First-principles data

rhombohedral MgSc$_{2}$Pd$_{4}$Sn (space group #166), neutral V$_\text{Pd}$ defect (next to 3 Mg, 6 Pd, 4 Sc and 1 Sn), supercell of 32 atoms | GAM | DOS within ~0.4 eV of E$_{F}$: 0.519 states/eV per atom
(11$\bar{2}$0)-oriented trigonal SrCuO$_{6}$I surface (space group #149), 10.3 Å thick film | HISS (remark: doubtful: it includes the strain energy of another functional's geometry) | E$_{surf}$: 0.92 J m-2
(100)-oriented orthorhombic Pb$_{3}$S$_{2}$Se surface (space group #71), 4.2 Å thick film | LDA | ionization energy: 5.01 eV
LiBiZr2O6 (space group R3), F substituting for O (site 2 of 2), 16.7% F | HSE | calculated largest spacing between adjacent energy levels near the Fermi level: 2.584 eV | calculated occupied-unoccupied gap: 0.000 eV
Sr2Pd6Ge3 (space group P31m), Zr substituting for Sr, 1 in 6 | r²SCAN | lattice parameter along the a axis: 7.462 Å | c-axis length: 4.345 Å | mean dopant–neighbour distance over the 15 closest atoms: 3.198 Å | ΔV$_{atom}$/V$_{atom}$: -2.171 %
zinc blende aluminum arsenide, Sn$_\text{Al}$ defect, 6.25% Sn-doped | MS2 (remark: doubtful: the moment doesn't fit the electron count, so bands are partly filled on this k-mesh) | calculated largest spacing between adjacent energy levels near the Fermi level: 1.672 eV | calculated occupied-unoccupied gap: 0.000 eV; vs experiment: undoped AlAs (F-43m): band gap 2.16 eV (approximate)
Sc12In3Sn (space group P4/mmm), Si substituting for In (site 1 of 2), 1 in 6 | GGA-PBEsol (remark: doubtful: the average over energy may be far from the value at the Fermi level itself, and can even change the other way) | DOS within ~0.4 eV of E$_{F}$: 1.438 states/eV per atom
tetragonal BaZnS$_{2}$ (space group #84) | r²SCAN | elastic stiffness c44: 18.18 GPa | Hill-averaged Poisson ratio: 0.286 | polycrystalline P-wave velocity: 3.804 km s⁻¹ | S-wave velocity of the polycrystalline material: 2.081 km s⁻¹ | θ$_{D}$^el: 217.4 K
(010)-oriented monoclinic AgCdGaTe$_{3}$ surface (space group #8), 8.9 Å thick film | GGA-PBEsol | conduction band minimum below the vacuum level: 3.77 eV
(11$\bar{2}$0)-oriented hexagonal BaAuGe surface (space group #187), 8.9 Å thick film | PET-OMat-S (machine-learned potential) | E$_{surf}$: 0.62 J m-2
tetragonal Sr$_{2}$Cu$_{2}$CoO$_{2}$S$_{2}$ (space group #139) | GGA-PBEsol | total magnetic moment per atom: 0.20 Bohr magnetons per atom
(010)-oriented orthorhombic CsK$_{2}$CdF$_{5}$ surface (space group #71), 9.6 Å thick film | HSE | E$_{surf}$: 0.46 J m-2